Calculated properties

compound, symmetry, case, theory, result
wurtzite GaN, P63mc, "Mn on Ga's site next to interstitial Li, charge 0, spin 5/2, about Cs symmetry, nucleus: Li with 3 N at 1.94 to 1.99 Å, 1 Mn at 2.31 Å and 5 Ga at 2.33 to 2.45 Å, part of the defect, 2.31 Å from the atom with the most spin", PBEsol on HSE06 geometries, ⁷Li isotropic hyperfine coupling constant 2.81 MHz; ⁷Li dipolar hyperfine coupling T (A∥ = a_iso + 2T) 2.29 MHz; nuclear quadrupole coupling constant of lithium-7 -0.13 MHz; Voronoi spin population of the atom 0.045 electrons
InGaZnO₄ (IGZO), No. 10, "complex formed by hafnium incorporated on the indium sublattice and lithium incorporated on the zinc sublattice, Ga and Zn ordered in rows, charge +1, spin 1/2, on the In site with 6 O at a mean 2.19 Å, about C1 symmetry, nucleus: Li with 5 O at 1.93 to 2.23 Å, part of the defect, 2.14 Å from the atom with the most spin", HSE06, ⁷Li isotropic hyperfine coupling constant -2.15 MHz; ⁷Li dipolar hyperfine coupling T (A∥ = a_iso + 2T) 2.14 MHz; nuclear quadrupole coupling constant of lithium-7 -0.12 MHz; Voronoi spin population of the atom -0.004 electrons; p-orbital spin population in the atom's PAW sphere -0.001 electrons